Formula	Space group	Functional	Share of Pb s in the valence edge [%]
Pb3F10	C2/m	r2SCAN+rVV10	39
Na3PbCl6	#14	r2SCAN+rVV10	27
cubic perovskite rubidium lead trichloride	-	r2SCAN+rVV10	33